1. silicon (Si), (Li_i–Au_Si) defect complex, charge +1, spin 3/2, about C3v symmetry, nucleus: Si with 4 Si at 2.35 to 2.36 Å, 5.86 Å from the atom with the most spin, mean of 3 alike: DD-PBE0 on HSE06 geometries (remark: the ground state is unsure; the isotropic part lacks core polarization) isotropic ²⁹Si hyperfine coupling a -5.01 MHz, axial ²⁹Si hyperfine coupling b (A∥ = a + 2b) -1.74 MHz